First-principles data

Q: What does VASP (PBEsol) give for Nb-doped MoS2 (10^19 cm⁻³) grown at 700 °C with an anion share of 0.7?
A: The log10 hole carrier concentration (cm-3) is 18.46, the acceptor transition level relative to the VBM is 0.0980 eV, the log₁₀(solubility/cm⁻³) is 20.64 and the supersaturation expressed as a chemical potential difference is -0.769 eV.

Task: estimate the DFT code (r2SCAN) result for GaAs, doped with 10^19 cm⁻³ Zn, grown at 600 °C with anion share 0.5 and 10^−1 bar of hydrogen, annealed at 450 °C.
Answer: log10 hole carrier concentration (cm-3) 19.00, acceptor transition level relative to the VBM 0.0222 eV, log₁₀(solubility/cm⁻³) 20.34 and supersaturation expressed as a chemical potential difference -0.533 eV

Q: What does our DFT code (r2SCAN) give for Be-doped BAs (10^18 cm⁻³) grown at 900 °C with an anion share of 0.7?
A: The log10 hole carrier concentration (cm-3) is 17.86, the acceptor transition level relative to the VBM is 0.0464 eV and the supersaturation expressed as a chemical potential difference is -0.633 eV.

Q: What does VASP (PBEsol with hybrid band edges) give for B-doped Ge (10^17.9 cm⁻³) grown at 750 °C?
A: The log10 hole carrier concentration (cm-3) is 17.90 and the supersaturation expressed as a chemical potential difference is -0.224 eV.

Q: What does VASP (PBEsol) give for GaSb, doped with 10^19.35 cm⁻³ Be, grown at 625 °C with anion share 1 and 10^−2 bar of hydrogen, annealed at 450 °C?
A: The log10 hole carrier concentration (cm-3) is 19.39, the acceptor transition level relative to the VBM is 0.0100 eV, the compensating charge density (log10 of the value in cm⁻³) is 14.24 and the supersaturation expressed as a chemical potential difference is -0.547 eV.

Q: What does our DFT code (r2SCAN) give for Nb-doped MoTe2 (10^19.8 cm⁻³) grown at 550 °C with an anion share of 0.7?
A: The log10 hole carrier concentration (cm-3) is 19.80, the acceptor transition level relative to the VBM is 0.0649 eV and the supersaturation expressed as a chemical potential difference is -0.258 eV.

Q: What does HSE (33% exact exchange) defect energies in mass action give for ZnSe, doped with 10^16 cm⁻³ Li, grown at 1000 °C with anion share 0.55 and 10^0 bar of hydrogen, annealed at 450 °C?
A: The log10 hole carrier concentration (cm-3) is 15.99 and the compensating charge density (log10 of the value in cm⁻³) is 14.39.

Task: estimate the VASP (PBEsol) result for Cu/S co-doped ZnTe (Cu: 10^17.26 cm⁻³, S: 10^17.5 cm⁻³, growth temperature: 1000 °C, anion share: 0.2).
Answer: log10 hole carrier concentration (cm-3) 18.45, compensating charge density (log10 of the value in cm⁻³) 14.46, log₁₀(solubility/cm⁻³) 19.64 and supersaturation expressed as a chemical potential difference -0.825 eV